Simulation summary

* hexagonal lithium borocarbide (LiBC) (P6<sub>3</sub>/mmc, no. 194), P = 6 GPa: r²SCAN calculated min. direct gap 1.656 eV
* marcasite-type iron diselenide (Pnnm, no. 58): HSE06 calculated min. direct gap 2.069 eV